Simulation summary

- (11-2)-oriented Ca4CN4 surface (P2/m): RPBE adsorption energy of H by RPBE -0.45 eV
- (102)-oriented AlAuPd6 surface (I4_1/amd): RPBE adsorption energy of H by RPBE -0.42 eV, adsorption energy of OH by RPBE -0.13 eV, adsorption energy of H less that of OH by RPBE -0.29 eV
- (110)-oriented WTaC surface (P4/nmm), slab: large: RPBE adsorption energy of H by RPBE -0.85 eV
- (001)-oriented Ti2FeN3 surface (P2_1/m): RPBE adsorption energy of H by RPBE -0.38 eV, adsorption energy of OH by RPBE 0.08 eV, adsorption energy of H less that of OH by RPBE -0.46 eV
- (010)-oriented AuPd4Ac surface (Cmmm): RPBE adsorption energy of H by RPBE -0.35 eV, adsorption energy of OH by RPBE -1.30 eV, adsorption energy of H less that of OH by RPBE 0.94 eV
- SnNi2Sc2Te (I-42d): RPBE adsorption energy of H by RPBE -0.59 eV
- NiPd2Te4 (C2/m), (010) surface, slab: large: RPBE adsorption energy of H by RPBE 0.20 eV, adsorption energy of CO by RPBE -0.73 eV, adsorption energy of H less that of CO by RPBE 0.92 eV
- Ni2Al2Ge (P3m1), (0001) surface: RPBE adsorption energy of H by RPBE -0.32 eV